Computed values

Q: What does RPBE//r2SCAN+rVV10 give for the etch step (*Si)CF3 + HF(g) → *SiF + CHF3(g) (HF breaking the last C-Si back bond; once the site has reacted with 2 F2; C in place of the reacting Si atom) on Si(100)-(2×1), with one F on each dimer atom (1.18 nm² cell) (remark: not checked against measurements)?
A: The reactant adsorption energy (negative if bound) is 0.12 eV.

Task: estimate the scalar-relativistic PBE0 result for an isolated pair of neutral Ru and Xe atoms (lowest electronic state found, relative to the separate atoms) (remark: not checked against measurements).
Answer: interaction potential at an internuclear distance of 0.8 Å 662.7 eV, interaction potential at an internuclear distance of 0.9 Å 421.0 eV, interaction potential at an internuclear distance of 1 Å 273.9 eV, interaction potential at an internuclear distance of 1.1 Å 178.6 eV, interaction potential at an internuclear distance of 1.2 Å 117.4 eV and interaction potential at an internuclear distance of 1.3 Å 77.53 eV